DFT results

Compound; Space group; Functional; Result
La2Ir2Ga3; C2/m; r2SCAN; formation energy from the elements -0.79 eV per atom
orthorhombic PtInGa2; Cmcm; r2SCAN; "interband ε2 at 3 eV 18; interband ε2 at 5 eV 7.2"
orthorhombic Th2AlSi2; Immm; r2SCAN; atomic volume 22.3 Å^3/atom
ScRh6In5; Cmmm; r2SCAN; "5p-projected electron count per In site in the occupied bands 2.0; occupied In 5p band centre relative to EF -4.04 eV"
orthorhombic Ta3VRu4; Pmmm; r2SCAN; "5d-projected electron count per Ta site in the occupied bands 3.8; occupied Ta 5d band centre relative to EF -3.71 eV; 3d-projected electron count per V site in the occupied bands 3.7; occupied V 3d band centre relative to EF -2.02 eV; 4d-projected electron count per Ru site in the occupied bands 7.3; occupied Ru 4d band centre relative to EF -3.47 eV"
monoclinic Ca3UN4; P2/c; HSE06; calculated bandgap 2.89 eV
YRh2B; P6222; r2SCAN; "reflectance dip wavelength 510 nm; minimum reflectance of the dip 47 %"
tetragonal Cu2AlBSe4; I-4; GW (G0W0@r2SCAN); "QP weight at the VBM 0.73; renormalisation factor Z at the conduction-band minimum 0.80"
monoclinic Ag5GeTe6; C2/m; r2SCAN+rVV10; "hyperbolic window width 0.00 eV; average interband dielectric loss factor ε″ over the 800–2500 nm band 40"
tetragonal LaYSi; P4/nmm; r2SCAN; "m(La) 0.32 Bohr magnetons; m(Y) 0.38 Bohr magnetons"
triclinic CuNpO2(TeO3)2; P-1; r2SCAN+rVV10 shifted to the HSE06 gap; "refractive index at 589 nm in a direction 17° from the a axis 2.09; refractive index n at 21° from [010] (λ = 589 nm) 2.28; index of refraction at 589 nm for light polarized 13° from the c-axis 2.42"
TaCo4Pd; F-43m; r2SCAN; "⟨V_Bader⟩(Ta) 13.7 Å³; ⟨V_Bader⟩(Co) 11.3 Å³; ⟨V_Bader⟩(Pd) 16.2 Å³"
monoclinic Ca4PbS5; C2/m; r2SCAN; formation energy from the elements -2.09 eV per atom
rhombohedral Ba2Pd6InSb; R-3m; r2SCAN; "5p-projected electron count per In site in the occupied bands 2.2; occupied In 5p band centre relative to EF -2.25 eV; 5s-projected electron count per Sb site in the occupied bands 1.5; occupied Sb 5s band centre relative to EF -10.15 eV; 5p-projected electron count per Sb site in the occupied bands 3.7; occupied Sb 5p band centre relative to EF -3.18 eV"
OsCd2H6; Fm-3m; r2SCAN; r2SCAN band gap before spin-orbit correction 2.95 eV
monoclinic K3Pr2SmO6; C2/m; r2SCAN; formation energy from the elements -2.83 eV per atom